First-principles data

When FeC6Ge2N6 [P-3] (at 1 GPa) is calculated with r2SCAN+rVV10, the mean nearest-neighbour distance is 1.326 Å, the distance from iron to the closest atom in its first coordination shell is 1.864 Å and the longest Fe–neighbour distance in the first coordination sphere is 1.864 Å.
We ran DFT (PBEsol) on Cu2FeSiS4 [Pmn21] (spins 90° spiral) and found that its mean nearest-neighbour distance is 2.192 Å.
We ran HSE06 hybrid DFT on SnBi2ZrO6 [R3] (+4.5% shear strain between [0001] and [1-100]) and found that its mean nearest-neighbour distance is 2.147 Å, its distance from tin to the closest atom in its first coordination shell is 2.283 Å and its longest Sn–neighbour distance in the first coordination sphere is 2.732 Å.
We ran HSE06 hybrid DFT on Sr2HfTiO6 [I4/m] (+3% shear strain between [001] and [110]) and found that its mean nearest-neighbour distance is 2.094 Å, its distance from strontium to the closest atom in its first coordination shell is 2.586 Å and its longest Sr–neighbour distance in the first coordination sphere is 3.154 Å.
When Zr2Ta3Cr [R-3m] (+2.4% uniaxial strain along [1-100], other dimensions held) is calculated with r2SCAN meta-GGA, the mean nearest-neighbour distance is 2.762 Å, the distance from tantalum to the closest atom in its first coordination shell is 2.621 Å and the longest Ta–neighbour distance in the first coordination sphere is 3.266 Å.
When Mg2Ti2Ir2InAl [P-4m2] (+1% biaxial strain in the (001) plane, other dimensions held) is calculated with HSE06 hybrid DFT, the mean nearest-neighbour distance is 2.718 Å, the distance from titanium to the closest atom in its first coordination shell is 2.689 Å and the longest Ti–neighbour distance in the first coordination sphere is 3.179 Å.
We ran r2SCAN meta-GGA on Co3Ni3Ge2Si4 [Pm] (+2.25% shear strain between [100] and [010]) and found that its mean nearest-neighbour distance is 2.307 Å, its distance from nickel to the closest atom in its first coordination shell is 2.305 Å and its longest Ni–neighbour distance in the first coordination sphere is 2.977 Å.
When PdPtBi2O8 [P2/m] (on the lattice of NiPtBi2O8) is calculated with DFT (PBEsol), the mean nearest-neighbour distance is 2.006 Å and the Pd-site bond length averaged over the 6 nearest neighbours is 2.015 Å.
We ran DFT (PBEsol) on Y2Cu2Cd [Immm] (on the lattice of La2Cu2Cd) and found that its mean nearest-neighbour distance is 2.750 Å and its Y-site bond length averaged over the 15 nearest neighbours is 3.382 Å.
When cadmium pyrosulfate (CdS2O7) [P-1] (on the lattice of MgS2O7) is calculated with DFT (PBEsol), the mean nearest-neighbour distance is 1.543 Å and the Cd-site bond length averaged over the 6 nearest neighbours is 2.222 Å.
We ran r2SCAN meta-GGA on Cd5SSeTe3 [R3m] (on the lattice of Hg5SSeTe3) and found that its mean nearest-neighbour distance is 2.711 Å and its Cd-site bond length averaged over the 4 nearest neighbours is 2.766 Å.
When C8H6S2 [P21/c] (+1.5% uniaxial strain along [001], other dimensions held) is calculated with HSE06+D3, the mean nearest-neighbour distance is 1.195 Å, the distance from hydrogen to the closest atom in its first coordination shell is 1.079 Å and the longest H–neighbour distance in the first coordination sphere is 1.082 Å.